An O atom (bonded to 4 Zn; 3.10 Å from the defect) at interstitial H (charge +1; as a hydroxyl; nearest metals Zn at 2.3 Å, Zn at 2.4 Å, Zn at 2.5 Å, Zn at 2.5 Å and Zn at 2.8 Å) in amorphous In-Zn oxide (In:Zn = 1:5) was studied in HSE06 on r2SCAN geometries (remark: such values missed their lab check; a learned potential made the glass; the sign means little, as η is near 1), where its ¹⁷O quadrupolar coupling constant C_Q equals -1.90 MHz.

Within HSE06 on r2SCAN geometries, an O atom (neighbours Zn at 1.93 Å (which has 4 O), Ga at 2.01 Å (5 O), Ga at 2.09 Å (5 O), In at 2.16 Å (5 O); 2.53 Å from the defect) at an O vacancy holding one H (charge +1; as H on metal; the missing O was bonded to 2 In, 1 Ga and 1 Zn; nearest metals Ga at 2.1 Å, In at 2.2 Å, Zn at 2.3 Å, In at 2.9 Å and Ga at 3.5 Å) in amorphous In-Ga-Zn oxide (In:Ga:Zn = 2:3:1) (remark: such values missed their lab check; a learned potential made the glass) is found to have a ¹⁷O quadrupolar coupling constant C_Q of 2.13 MHz and an asymmetry ηQ of the quadrupole coupling tensor of 0.69.

An O atom (bonded to 2 In and 2 Ga; 3.30 Å from the defect) at interstitial H (charge +1; as a hydroxyl; nearest metals In at 2.3 Å, Ga at 2.4 Å, Ga at 2.7 Å, In at 3.0 Å and In at 3.2 Å) in amorphous ternary oxide containing indium and gallium in a mole ratio of 2 to 1 was studied in HSE06 on r2SCAN geometries (remark: such values missed their lab check; a learned potential made the glass; the sign means little, as η is near 1), where its ¹⁷O quadrupolar coupling constant C_Q equals -2.17 MHz.

An O atom (bonded to 2 Ga and 2 Zn; 3.05 Å from the defect) at interstitial H (charge -1; as a hydroxyl; nearest metals Ga at 2.3 Å, Zn at 2.4 Å, Ga at 2.5 Å, Ga at 2.5 Å and Zn at 2.7 Å) in amorphous ternary oxide containing gallium and zinc in a mole ratio of 2 to 1 was studied in LAK on r2SCAN geometries (remark: such values missed their lab check; a learned potential made the glass; metals trap two of the electrons; includes a lasting rearrangement of the glass), where its ¹⁷O quadrupolar coupling constant C_Q equals 2.37 MHz.

An O atom (bonded to 1 Ga and 2 Zn; to 1 Ga and 3 Zn without the defect; 3.72 Å from the defect) at an O vacancy holding two H (charge 0; as two H on metals; the missing O was bonded to 4 Zn; nearest metals Zn at 1.6 Å, Zn at 2.1 Å, Zn at 2.1 Å, Zn at 2.7 Å and Zn at 3.5 Å) in amorphous ternary oxide containing gallium and zinc in a mole ratio of 1 to 5 was studied in r2SCAN meta-GGA (remark: such values missed their lab check; a learned potential made the glass; includes a lasting rearrangement of the glass), where its ¹⁷O quadrupolar coupling constant C_Q equals 3.13 MHz and its asymmetry ηQ of the quadrupole coupling tensor equals 0.84.

An O atom (bonded to 3 In and 1 Ga; 2.23 Å from the defect) at interstitial H (charge -1; as a hydroxyl; nearest metals Zn at 2.5 Å, Zn at 2.5 Å, In at 2.7 Å, Ga at 2.7 Å and Zn at 3.2 Å) in amorphous InGaZnO_x (In/Ga/Zn molar ratio 2/1/3) was studied in HSE06 on r2SCAN geometries (remark: such values missed their lab check; a learned potential made the glass; it may ionize in a larger cell; metals trap two of the electrons, and in HSE06 such forms are almost never as stable as charge +1; the sign means little, as η is near 1), where its ¹⁷O quadrupolar coupling constant C_Q equals 2.72 MHz.

An O atom (bonded to 1 In and 3 Zn; 3.64 Å from the defect) at interstitial H (charge -1; as H on metal; nearest metals Zn at 1.8 Å, In at 2.0 Å, In at 2.1 Å, Zn at 2.9 Å and Zn at 2.9 Å) in amorphous ternary oxide containing indium and zinc in a mole ratio of 1 to 2 was studied in r2SCAN meta-GGA (remark: such values missed their lab check; a learned potential made the glass; usually not the lowest form at this charge; includes a lasting rearrangement of the glass; the sign means little, as η is near 1), where its ¹⁷O quadrupolar coupling constant C_Q equals -2.19 MHz and its asymmetry ηQ of the quadrupole coupling tensor equals 0.94.

Within LAK on r2SCAN geometries, an O atom (bonded to 1 In and 2 Ga; 3.50 Å from the defect) at an O vacancy (charge +2; the missing O was bonded to 3 Ga; nearest metals Ga at 2.1 Å, Ga at 2.4 Å, Ga at 2.5 Å, In at 3.2 Å and Ga at 3.3 Å) in amorphous ternary oxide containing indium and gallium in a mole ratio of 1 to 2 (remark: such values missed their lab check; a learned potential made the glass) is found to have a ¹⁷O quadrupolar coupling constant C_Q of 6.13 MHz.

Within HSE06 on r2SCAN geometries, an O atom (neighbours Ga at 1.92 Å (which has 5 O), In at 2.05 Å (6 O), In at 2.08 Å (6 O); H at 2.19 Å; 2.19 Å from the defect) at interstitial H (charge -1; as H on metal; nearest metals Ga at 1.5 Å, In at 2.3 Å, Ga at 2.3 Å, Ga at 3.5 Å and Ga at 3.5 Å) in amorphous ternary oxide containing indium and gallium in a mole ratio of 1 to 5 (remark: such values missed their lab check; a learned potential made the glass; usually not the lowest form at this charge; includes a lasting rearrangement of the glass) is found to have a ¹⁷O quadrupolar coupling constant C_Q of 5.28 MHz and an asymmetry ηQ of the quadrupole coupling tensor of 0.40.

Within r2SCAN meta-GGA, an O atom (bonded to 2 In and 2 Zn; 3.02 Å from the defect) at an O vacancy with one H 4.6 Å away (charge -1; as H on metal; the missing O was bonded to 3 In and 1 Zn; the metals nearest to the vacant site are In at 1.7 Å, In at 2.3 Å, In at 2.5 Å, In at 2.5 Å and Zn at 3.5 Å) in amorphous In-Zn oxide (In:Zn = 1:1) (remark: such values missed their lab check; a learned potential made the glass; it may ionize in a larger cell; metals trap two of the electrons, and in HSE06 such forms are almost never as stable as charge +1) is found to have a ¹⁷O quadrupolar coupling constant C_Q of 6.49 MHz and an asymmetry ηQ of the quadrupole coupling tensor of 0.34.

Within r2SCAN meta-GGA, an O atom (neighbours Ga at 1.84 Å (which has 4 O), In at 2.12 Å (5 O), In at 2.21 Å (6 O); 2.47 Å from the defect) at an O vacancy (charge 0; the missing O was bonded to 2 In and 2 Ga; nearest metals Ga at 1.7 Å, Ga at 1.8 Å, In at 2.0 Å, In at 2.4 Å and In at 3.5 Å) in amorphous InGaZnO_x (In/Ga/Zn molar ratio 3/2/1) (remark: such values missed their lab check; a learned potential made the glass; includes a lasting rearrangement of the glass) is found to have a ¹⁷O quadrupolar coupling constant C_Q of 4.23 MHz and an asymmetry ηQ of the quadrupole coupling tensor of 0.13.

Within LAK on r2SCAN geometries, an O atom (bonded to 3 In and 1 Zn at 1.98 to 2.22 Å) in amorphous In-Zn oxide (In:Zn = 2:1) (defect-free, quenched sample 4) (remark: such values missed their lab check; a learned potential made the glass) is found to have a ¹⁷O quadrupolar coupling constant C_Q of 0.56 MHz.

Within LAK on r2SCAN geometries, an O atom (bonded to 2 In and 1 Zn; 2.62 Å from the defect) at interstitial H (charge -1; as a hydroxyl; nearest metals Zn at 2.5 Å, Zn at 2.6 Å, In at 2.8 Å, Ga at 2.9 Å and Zn at 3.1 Å) in low-density amorphous InGaZnO4 (5.24 g/cm³) (remark: such values missed their lab check; a learned potential made the glass; the structure isn't a minimum in HSE06; metals trap two of the electrons, and in HSE06 such forms are almost never as stable as charge +1) is found to have a ¹⁷O quadrupolar coupling constant C_Q of 4.15 MHz.

An O atom (bonded to 1 In and 2 Ga; 3.18 Å from the defect) at an O vacancy (charge +2; the missing O was bonded to 2 In and 1 Ga; nearest metals Ga at 2.1 Å, In at 2.5 Å, In at 2.7 Å, In at 3.1 Å and In at 3.2 Å) in amorphous ternary oxide containing indium and gallium in a mole ratio of 3 to 1 was studied in LAK on r2SCAN geometries (remark: such values missed their lab check; a learned potential made the glass), where its ¹⁷O quadrupolar coupling constant C_Q equals 5.16 MHz.

Within LAK on r2SCAN geometries, an O atom (bonded to 3 In; 3.58 Å from the defect) at an O vacancy holding one H (charge -1; as H on metal; the missing O was bonded to 3 In and 1 Zn; nearest metals Zn at 1.7 Å, In at 1.9 Å, In at 2.0 Å, In at 2.4 Å and Ga at 3.7 Å) in amorphous In-Ga-Zn oxide (In:Ga:Zn = 2:1:1) (remark: such values missed their lab check; a learned potential made the glass; it may ionize in a larger cell; metals trap two of the electrons, and in HSE06 such forms are almost never as stable as charge +1) is found to have a ¹⁷O quadrupolar coupling constant C_Q of 3.28 MHz.

Within LAK on r2SCAN geometries, an O atom (neighbours Ga at 1.93 Å (which has 4 O), Ga at 2.08 Å (4 O), In at 2.13 Å (6 O), In at 2.21 Å (6 O); 2.58 Å from the defect) at interstitial H (charge -1; as H on metal; nearest metals Ga at 1.6 Å, In at 2.8 Å, In at 3.1 Å, In at 3.3 Å and Ga at 3.3 Å) in amorphous InGaZnO_x (In/Ga/Zn molar ratio 4/1/1) (remark: such values missed their lab check; a learned potential made the glass; usually not the lowest form at this charge) is found to have a ¹⁷O quadrupolar coupling constant C_Q of 1.69 MHz and an asymmetry ηQ of the quadrupole coupling tensor of 0.24.

An O atom (bonded to 4 Zn; 3.22 Å from the defect) at an O vacancy holding one H (charge +1; as H on metal; the missing O was bonded to 1 Ga and 3 Zn; nearest metals Zn at 1.7 Å, Zn at 2.3 Å, Zn at 2.5 Å, Zn at 2.6 Å and Ga at 3.3 Å) in amorphous Ga-Zn oxide (Ga:Zn = 1:2) was studied in r2SCAN meta-GGA (remark: such values missed their lab check; a learned potential made the glass; includes a lasting rearrangement of the glass), where its ¹⁷O quadrupolar coupling constant C_Q equals -2.27 MHz and its asymmetry ηQ of the quadrupole coupling tensor equals 0.88.

Within r2SCAN meta-GGA, an O atom (bonded to 2 Ga and 1 Zn; 2.69 Å from the defect) at an O vacancy holding two H (charge 0; as two H on metals; the missing O was bonded to 2 Ga and 1 Zn; nearest metals Ga at 1.7 Å, Ga at 1.9 Å, Zn at 2.0 Å, Ga at 3.0 Å and Ga at 3.2 Å) in amorphous Ga-Zn oxide (Ga:Zn = 5:1) (remark: such values missed their lab check; a learned potential made the glass) is found to have a ¹⁷O quadrupolar coupling constant C_Q of 5.40 MHz and an asymmetry ηQ of the quadrupole coupling tensor of 0.28.

Within r2SCAN meta-GGA, an O atom (bonded to 4 Ga; 2.84 Å from the defect) at interstitial H (charge +1; as a hydroxyl; nearest metals Ga at 2.5 Å, Ga at 2.5 Å, Ga at 2.7 Å, Ga at 2.9 Å and Ga at 3.1 Å) in non-crystalline Ga2O3 (remark: such values missed their lab check; a learned potential made the glass) is found to have a ¹⁷O quadrupolar coupling constant C_Q of -1.20 MHz and an asymmetry ηQ of the quadrupole coupling tensor of 0.57.

Within r2SCAN meta-GGA, an O atom (bonded to 3 In; 2.92 Å from the defect) at an O vacancy (charge +2; the missing O was bonded to 2 In and 2 Zn; nearest metals Zn at 2.3 Å, In at 2.4 Å, In at 2.4 Å, Zn at 2.7 Å and In at 3.8 Å) in amorphous ternary oxide containing indium and zinc in a mole ratio of 5 to 1 (remark: such values missed their lab check; a learned potential made the glass; the sign means little, as η is near 1) is found to have a ¹⁷O quadrupolar coupling constant C_Q of -4.68 MHz and an asymmetry ηQ of the quadrupole coupling tensor of 0.95.

Within LAK on r2SCAN geometries, an O atom (bonded to 3 Zn at 1.87 to 1.92 Å) in amorphous InGaZnO_x (In/Ga/Zn molar ratio 1/3/6) (pristine, quenched model 7) (remark: such values missed their lab check; a learned potential made the glass; the sign means little, as η is near 1) is found to have a ¹⁷O quadrupolar coupling constant C_Q of -1.98 MHz.

An O atom (bonded to 4 Zn; 3.09 Å from the defect) at an O vacancy with one H 3.7 Å away (charge -1; as H on metal; the missing O was bonded to 4 Zn; the metals nearest to the vacant site are Zn at 1.3 Å, Zn at 1.7 Å, Zn at 1.7 Å, Zn at 2.8 Å and In at 3.3 Å) in amorphous ternary oxide containing indium and zinc in a mole ratio of 1 to 3 was studied in LAK on r2SCAN geometries (remark: such values missed their lab check; a learned potential made the glass; it may ionize in a larger cell; metals trap two of the electrons, and in HSE06 such forms are almost never as stable as charge +1; includes a lasting rearrangement of the glass), where its ¹⁷O quadrupolar coupling constant C_Q equals 1.91 MHz.

Within LAK on r2SCAN geometries, an O atom (bonded to 3 Ga; 3.96 Å from the defect) at interstitial H (charge -1; as a hydroxyl; nearest metals Ga at 2.2 Å, Ga at 2.7 Å, Ga at 2.7 Å, Ga at 2.8 Å and In at 3.0 Å) in amorphous InGaZnO_x (In/Ga/Zn molar ratio 1/4/1) (remark: such values missed their lab check; a learned potential made the glass; metals trap two of the electrons, and in HSE06 such forms are almost never as stable as charge +1; includes a lasting rearrangement of the glass) is found to have a ¹⁷O quadrupolar coupling constant C_Q of 5.84 MHz.

Within r2SCAN meta-GGA, an O atom (bonded to 2 In and 1 Zn; 3.31 Å from the defect) at an O vacancy (charge 0; the missing O was bonded to 2 In and 1 Ga; nearest metals In at 1.4 Å, Ga at 1.8 Å, In at 2.9 Å, In at 3.3 Å and Zn at 3.5 Å) in amorphous InGaZnO_x (In/Ga/Zn molar ratio 3/1/1) (remark: such values missed their lab check; a learned potential made the glass; includes a lasting rearrangement of the glass) is found to have a ¹⁷O quadrupolar coupling constant C_Q of 4.64 MHz and an asymmetry ηQ of the quadrupole coupling tensor of 0.65.